Simulation summary

* interstitial H near the interface of amorphous HfO2 on monolayer MoS2, 0.3 Å into the monolayer MoS2 from interface 1, bonded to 1 O at charge +1, bonded to 1 Hf at charge -1: TASK (remark: one site in one model; one charge is only metastable; its depth differs with its charge; the same calculation in HSE06 missed its lab check) E(+1/-1) − Ev, 1L-MoS2 2.59 eV
* vacant S site near the amorphous SiO2/monolayer MoS2 interface, 1.5 Å into the monolayer MoS2 from interface 2, at a site bonded to 3 Mo: HSE06+D3(BJ) (remark: one site in one model; one charge is only metastable; the defect moves or rebonds away from this site; includes a wider rearrangement of the stack; not converged with the cell's size; this method missed its lab check) E(+2/+1) − Ev, 1L-MoS2 -0.14 eV, transition level below conduction band of monolayer MoS2 (+2/+1) 2.26 eV, (+2/+1) charge transition level above the VBM of amorphous SiO2 2.64 eV, (+2/+1) charge transition level below the CBM of amorphous SiO2 4.83 eV